Calculated properties

In6PSb5 (C222, no. 21) | PET-MAD-S 1.6+D3(BJ) (machine-learned potential) (remark: without LO-TO splitting) | ω_max(Γ) 286 cm^-1
Cs4GaI5 (I4) | HSE06 (remark: doubtful: it includes the strain energy of another functional's geometry) | formation energy from the elements -1.5 eV atom⁻¹
BeZnSe2 (Pmc21, no. 26) | r2SCAN | formation energy from the elements -0.9 eV atom⁻¹
Ge2SiN4 (Fd-3m) | LDA | calculated VBM–CBM gap 1.6 eV